Formula & Case & Functional & Remark & r(Sc···I) of the scissile bond in the transition structure [Å] & ΔE$_{ZPE}$‡ for the forward reaction [eV] \\
\hline
ScI$_3$* → ScI$_2$* + I* on Al-precovered Al/Sc-terminated Al$_3$Sc(111) (16.4 Al/nm²) & slab cell with a surface area of 1.16 nm² & rev-vdW-DF2 & the barrier may be too high, as the path starts above the reactants' lowest state; the saddle has no imaginary mode on a rigid slab; the surface itself rearranges; the saddle is mainly another motion than the bond's breaking & 4.75 & 0.00 \\